DFT results

Calculations on trigonal ordered Sb2S1.5SeTe0.5 (P3m1, no. 156) with r2SCAN+D3(BJ) yield an average electron effective mass of 0.22 m0. Calculations on orthorhombic calcium lanthanum gallium germanide CaLaGaGe (Amm2, no. 38) with PET-OMat-S (machine-learned potential) yield a G_VRH of 28.90 GPa, a modulus of elasticity (Hill average) of 72.59 GPa, a ν (Hill average) of 0.256, a polycrystalline longitudinal sound velocity of 4.206 km s⁻¹, an aggregate shear-wave velocity VS of 2.409 km s⁻¹ and an elastic Debye temperature θD of 266.3 K.